Calculated properties

Ni2Y [Fd-3m] | PBE | formation energy from the elements: -0.42 eV per atom
CoPdTe4 [P2/m], -1.6% biaxial strain in the (001) plane | LDA | DOS near EF (about ±0.2 eV): 0.403 states/eV per atom | elastic strain energy: 4.032 meV atom⁻¹ | mean in-plane stress (negative in compression): -1.889 GPa
CdPbSSe [R3m], +1% biaxial strain in the (11-20) plane | PBEsol | volume per atom: 24.1 Å^3/atom
Zr3TiO6S2 [Pm] | SevenNet-l3i5 (machine-learned potential) | volume per atom: 14.8 Å^3/atom